Simulation summary

Compound & System & Functional & Remark & Transition level above valence band of amorphous InGa3Zn2O8 (+3/+2) [eV] & Transition level above valence band of amorphous InGa3Zn2O8 (+3/+1) [eV] \\
\hline
interstitial indium near the interface between amorphous Al$_{2}$O$_{3}$ and the underlying amorphous InGa$_{3}$Zn$_{2}$O$_{8}$ & a-InGa$_{3}$Zn$_{2}$O$_{8}$, 1.7 Å from interface 1, bonding 5 O (charge +3) / 3 O + 1 Zn (charge +1) & DFT (r2SCAN) & one site in one model; one charge is only metastable; the glass itself may hold the carrier; includes a wider rearrangement of the stack; not converged with the cell's size; the same calculation in HSE06 missed its lab check & 2.64 & 2.01 \\